{"compound": "amorphous In-Ga-Zn oxide (In:Ga:Zn = 1:1:2)", "system": "defect-free", "method": "r²SCAN with semicore states", "remark": "such values missed their lab check; a learned potential made the glass", "mean size of the quadrupole coupling C_Q of ⁶⁷Zn, highest of 8 quenched samples [MHz]": 25.7, "1σ quench-to-quench scatter of the mean absolute C_Q of ⁶⁷Zn (8 quenched samples) [MHz]": 1.5, "mean size of the quadrupole coupling C_Q of ⁷¹Ga, mean over 8 quenched samples [MHz]": 16.8, "mean size of the quadrupole coupling C_Q of ⁷¹Ga, lowest of 8 quenched samples [MHz]": 14.6, "average magnitude of the ⁷¹Ga quadrupole coupling constant C_Q, maximum of 8 quenched samples [MHz]": 18.5, "1σ spread in mean magnitude of C_Q for ⁷¹Ga between 8 independently quenched samples [MHz]": 1.4}
{"compound": "non-crystalline In–Ga–Zn oxide with [In]:[Ga]:[Zn] = 3:1:1", "system": "14 Zn atoms, non-defective cell, melt-quench realization 6", "method": "DFT (r2SCAN)", "remark": "such values missed their lab check; a learned potential made the glass", "mean abs(C_Q) of Zn-67 over all sites [MHz]": 21.0, "mean absolute ⁶⁷Zn quadrupolar coupling constant C_Q over the 11 sites coordinated by 4 O atoms [MHz]": 18.7}
{"compound": "a-InZnO (In:Zn = 1:3)", "system": "54 Zn atoms, non-defective cell, melt-quench realization 5", "method": "HSE06 on r²SCAN geometries", "remark": "such values missed their lab check; a learned potential made the glass", "mean abs(C_Q) of Zn-67 over all sites [MHz]": 21.0, "mean absolute ⁶⁷Zn quadrupolar coupling constant C_Q over the 49 sites coordinated by 4 O atoms [MHz]": 21.8, "mean absolute ⁶⁷Zn quadrupolar coupling constant C_Q over the 4 sites coordinated by 5 O atoms [MHz]": 13.7}
{"compound": "a-InZnO (In:Zn = 5:1)", "system": "12 Zn atoms, non-defective cell, melt-quench realization 4", "method": "DFT (r2SCAN)", "remark": "such values missed their lab check; a learned potential made the glass", "mean abs(C_Q) of Zn-67 over all sites [MHz]": 23.3, "mean absolute ⁶⁷Zn quadrupolar coupling constant C_Q over the 8 sites coordinated by 4 O atoms [MHz]": 25.5, "mean absolute ⁶⁷Zn quadrupolar coupling constant C_Q over the 4 sites coordinated by 5 O atoms [MHz]": 18.9}
{"compound": "non-crystalline In–Ga–Zn oxide with [In]:[Ga]:[Zn] = 2:3:1", "system": "12 Zn atoms, non-defective cell, melt-quench realization 5", "method": "DFT (r2SCAN)", "remark": "such values missed their lab check; a learned potential made the glass", "mean abs(C_Q) of Zn-67 over all sites [MHz]": 21.1, "mean absolute ⁶⁷Zn quadrupolar coupling constant C_Q over the 8 sites coordinated by 4 O atoms [MHz]": 23.8, "mean absolute ⁶⁷Zn quadrupolar coupling constant C_Q over the 4 sites coordinated by 5 O atoms [MHz]": 15.8}